Simulation summary

Pd2Si in P-62m, (10-11) surface, outer planes as cut: Si/PdSi/Si/Pd at depths of 0.0/0.5/1.0/1.2 Å; optB88-vdW//rev-vdW-DF2 (remark: not checked against measurements); vacuum work function 4.94 eV; vs measured: Pd2Si (P-62m): work function 5.1 eV (approximate mid-value of reported values)
interstitial H in amorphous In-Ga oxide (In:Ga = 2:1), 180-atom sample no. 5; r2SCAN + transition-state theory (remark: a learned potential made the glass; the activation energy is too high, to judge by measurements); activation energy E$_a$ for diffusion of the defect with charge +1 between 100 and 400 °C 1.29 eV; common logarithm of the pre-exponential diffusion constant D₀ in cm² s⁻¹, charge state +1, 100 to 400 °C -1.4
bare Ru(0001) versus methylated amorphous SiO2 (a model of SiOCH), with 2.8 Si-CH3 and 1.4 OH per nm², initial uptake of bis(ethylcyclopentadienyl)ruthenium after the inhibitor iodoethane (100 Pa; a layer with a one-molecule gap in each cell wherever it stays), precursor at 10 Pa; transition-state theory on rev-vdW-DF2//r2SCAN+rVV10 (no better than guessing on published processes) (remark: this method missed its lab check on sticking probabilities; first steps on ideal surfaces, not a film's selectivity; one patch of a glass that a learned potential made; the limits are for a further step that takes 1 s or no time; the slab may have a lower form; this approach missed its lab check on selectivity; uptake on Ru(0001) may be too high; uptake on SiOCH may be too high); lower bound on the base-10 logarithm of the uptake rate on Ru(0001) relative to SiOCH at 150 °C 19.1; upper estimate of log10 of the uptake rate on Ru(0001) relative to SiOCH at 150 °C 22.0
a-InGaZnO$_4$ at a low density of 5.24 g/cm³, O atom (bonded to 2 Ga and 1 Zn; 3.11 Å from the defect) at an O vacancy holding one H (charge -1; as H on metal; the missing O was bonded to 1 Ga and 2 Zn; nearest metals Zn at 1.3 Å, Zn at 1.6 Å, Ga at 1.7 Å, In at 3.1 Å and Zn at 3.5 Å); DFT (r2SCAN) (remark: not checked against measurements; a learned potential made the glass; metals trap two of the electrons, and in HSE06 such forms are almost never as stable as charge +1; without the cell's charged background, about 0.2 eV higher per unit of positive charge; with the core hole its sign may differ); ΔE$_B$(O 1s, initial state) with respect to the pristine-film O average -0.28 eV; defect-induced initial-state shift in the O 1s binding energy of the same atom -0.07 eV
gaseous Sn(SH)3, name: tris(sulfanyl)tin; binary-encounter-Bethe (BEB) theory on Hartree-Fock orbitals with an ωB97M-V threshold (remark: not checked against measurements); total ionization cross section at an incident electron energy of 70 eV 15.6 Å²; total ionization cross section at an incident electron energy of 100 eV 14.5 Å²; total ionization cross section at an incident electron energy of 200 eV 10.6 Å²; total ionization cross section at an incident electron energy of 500 eV 5.88 Å²; total ionization cross section at an incident electron energy of 1000 eV 3.48 Å²
otherwise Cl-terminated Si(001)-(2×1) with rebonded SB steps, reaction H* + H* → H2(g) (recombinative desorption) at two neighbouring rebonded atoms at a step's foot (Si-H and Si-H), 4.73 nm² supercell; RPBE//r2SCAN+rVV10 (remark: r2SCAN+rVV10 missed its lab check on barriers); activation energy 2.15 eV; E$_b$,rev referenced to the adsorbed products 0.02 eV; maximum uphill energy along the full pathway through desorption, from any state to any later one 2.15 eV
Ni$_5$Al$_3$ in Cmmm, orthorhombic, off-center O on the Ni site, Ni site at Wyckoff position 4e, cell with a < b; DFT (r2SCAN); relaxation volume in a 192-site supercell 3.0 Å3; nearest defect atom–Al distance 1.86 Å; distance of the O defect atom from the centre of its site 1.33 Å; Bader charge of the O defect atom -1.67 e
monoclinic HfO2 in P21/c, Mo on Hf's site, net spin 2 μB at charge 0 and 3 μB at charge -1; DD-r2SCAN (remark: such values missed their lab check); vertical photoluminescence energy for electron capture at charge 0 0.84 eV; Franck-Condon photoionization energy for electron release from charge -1 3.66 eV
alpha-quartz silica, fluorine on the oxygen site adjacent to a silicon vacancy, charge state 0, total spin 1/2, approximate point group C1; hybrid DFT (HSE06); net unpaired spin on all fluorine atoms combined 0.00 electrons; net unpaired spin on all oxygen atoms combined 1.00 electrons; net unpaired spin on all silicon atoms combined 0.00 electrons
bare Ru(0001) slab, reaction Ru(cymene)(chd) → C16H21Ru* + H* (by C-H scission; Ru(cymene)(chd) = (1,3-cyclohexadiene)(p-cymene)ruthenium), surface cell area 1.01 nm²; rev-vdW-DF2//r2SCAN+rVV10 (remark: r2SCAN+rVV10 missed its lab check on barriers; a higher saddle may lie on the way; crowded by its periodic images); E$_{TS}$ − E(separated reactants) -1.83 eV
unmodified copper (100), ordered monolayer of the amine C4H11N (R-NH2 → RNH2*, R = butyl), packing density 3.94 molecules/nm², 1 per supercell; optB88-vdW on rev-vdW-DF2 geometries (remark: not checked against measurements); average reaction energy per adsorbate (uncoated surface and gas as reference, negative = favourable) -1.11 eV
amorphous InGaZnO_x (In/Ga/Zn molar ratio 1/3/2), O atom (neighbours Ga at 1.80 Å (which has 3 O), Zn at 1.94 Å (4 O), Zn at 2.01 Å (4 O); 1.85 Å from the defect) at an O vacancy (charge +1; the missing O was bonded to 2 Ga and 1 Zn; nearest metals Ga at 1.6 Å, Ga at 1.9 Å, Zn at 2.1 Å, Zn at 3.8 Å and Ga at 3.8 Å); DFT (r2SCAN) (remark: not checked against measurements; a learned potential made the glass; this form is never the stable one in HSE06); ¹⁷O isotropic hyperfine coupling constant -50.4 MHz; smallest-magnitude principal value of the ¹⁷O hyperfine tensor -37.2 MHz; principal value of A(¹⁷O) with the second-largest magnitude -37.6 MHz; ¹⁷O HFC tensor principal value of greatest magnitude -76.5 MHz
hcp titanium, zirconium-vacancy complex, minimum-energy geometry along the jump path; DFT-PBEsol (remark: a rival form or path lies close; this method missed its lab check); relaxation volume -1.6 Å3
unmodified molybdenum (110), ordered monolayer of the thiol C6H5F9S (R-SH → RS* + ½ H2, R = 1H,1H,2H,2H-perfluorohexyl), packing density 2.86 molecules/nm², 1 per supercell; rev-vdW-DF2 (remark: this kind of calculation missed its lab check; such tilts were far too large); tail tilt angle θ from the surface normal 52 °
BaNi$_2$P$_2$ in I4/mmm, tetragonal, structure optimized with r2SCAN; r2SCAN with spin–orbit coupling; Sharvin conductance per unit area through the (001) plane 0.364 ×10¹⁵ S/m²; Sharvin conductance per unit area through the (100) plane 0.822 ×10¹⁵ S/m²; Sharvin conductance per unit area through the (110) plane 0.820 ×10¹⁵ S/m²; Sharvin conductance per unit area through the (101) plane 0.799 ×10¹⁵ S/m²; Sharvin conductance per unit area through the (111) plane 0.808 ×10¹⁵ S/m²
NH$_2$ adsorbed on the Ir(111) surface with 3.1 preadsorbed acetylacetonate ligands per nm², 1.61 nm² cell, acac: acetylacetonate; rev-vdW-DF2 (remark: the layer rearranges into a lower form than its reference; the layer has a lower arrangement that the search missed; the search may have missed a lower arrangement of the layer); smallest bond length between N of the adsorbate and Ir of the surface 2.08 Å; N–H bond length in the adsorbate 1.02 Å
bare W(110) slab, reaction [C2H3O2]* + WCl5 → Cl* + [C2H3O2]WCl4* at a full inhibitor layer of acetic acid (bound by AcOH → C2H3O2* + ½ H2; 7.4 per nm²), in-plane cell area 1.48 nm², pressure of the gas 10 Pa; transition-state theory on rev-vdW-DF2//r2SCAN+rVV10 (remark: not checked against measurements; from a constrained structure, not a true saddle; the adsorbed precursor is ionized, so this holds only at about one per cell; with estimated vibrations); Arrhenius parameter E$_a$ for the rate constant from the adsorbed state at 400 °C 4.33 eV; log k (base 10, k in s⁻¹) for the surface reaction from the adsorbed state at 400 °C -19.8
wurtzite beryllium oxide in P6$_3$mc, hexagonal, hydrogen on the oxygen site, in the q = +1 charge state; DFT-PBEsol; smallest eigenvalue of the on-site force-constant matrix of H 3.6 eV/Å²; middle eigenvalue of the on-site force-constant matrix of H 4.1 eV/Å²; on-site force constant of H along the stiffest direction 4.1 eV/Å²
regular Zn-O bonding site near the all-amorphous interface of HfO$_2$ on In$_3$GaZn$_2$O$_8$, 0.4 Å into the amorphous HfO2 from interface 2, total charge 0, reaction: Zn-O + H2 → Zn-H + H-O; RPBE (remark: one path at one site in one model; the bonds that change differ from those named; not checked against measurements); E$_{IS}$ relative to neutral site + H$_2$(g) 1.41 eV; apparent reaction barrier measured from the isolated neutral site and gaseous H$_2$ 2.15 eV; ΔE$_{FS}$ vs. neutral site + H$_2$(g) 1.49 eV
Cu$_2$O(100) with a bridging OH density of 5.6 nm⁻², as a model of the native oxide on Cu, reaction [C5H7O2]* + Ru(tmm)(CO)3 → [C5H7O2]Ru(tmm)(CO)2* + CO (Ru(tmm)(CO)3 = tricarbonyl(trimethylenemethane)ruthenium) at a full inhibitor layer of acetylacetone (enol) (bound by Hacac + OH* → C5H7O2* + H2O; 2.8 per nm²), less one molecule per cell,, surface cell area 1.43 nm²; r2SCAN+rVV10 (remark: not checked against measurements; an unconfirmed saddle); E$_{TS}$ − E(separated reactants) 1.50 eV; ΔE‡ (from the adsorbed state) 2.14 eV
m-ZrO$_2$ (011) slab in vacuum (P21/c, 8 cation layers), surface oxygen replaced by chlorine (2 Cl per O), 1 O exchanged per side per 38 Å²; r2SCAN+rVV10 (remark: not checked against measurements); mean bond distance for surface chlorine with 1 nearest-neighbour cation 2.36 Å; mean Bader charge on surface chlorine atoms coordinated to 1 cation -0.63 e; average metal–chlorine bond distance for surface Cl bonded to 2 cations 2.69 Å; ⟨q$_{Bader}$⟩ of surface Cl_2c -0.67 e; average metal–oxygen bond distance for surface O bonded to 3 cations 2.11 Å; ⟨q$_{Bader}$⟩ of surface O_3c -1.30 e
splitting of the free SCl⁺ molecular ion into a singly charged sulfur cation and a neutral chlorine atom; ωB97M-V//ωB97X-D3(BJ) (remark: not checked against measurements); E$_{diss}$ at 0 K 3.81 eV
C2H6 adsorbed on Si-terminated Mo5Si3(110); rev-vdW-DF2; C–H bond length in the adsorbate 1.10 Å; length of the C–C bond in the adsorbed state 1.52 Å
amorphous InGaZnO_x (In/Ga/Zn molar ratio 10/1/1), O atom (bonded to 4 In; 3.48 Å from the defect) at an O vacancy (charge 0; the missing O was bonded to 3 In; nearest metals In at 1.8 Å, In at 2.3 Å, In at 2.3 Å, In at 3.1 Å and In at 3.6 Å); HSE06 on r2SCAN geometries (remark: such values missed their lab check; a learned potential made the glass; it may ionize in a larger cell); ¹⁷O NMR quadrupolar coupling parameter C_Q 1.97 MHz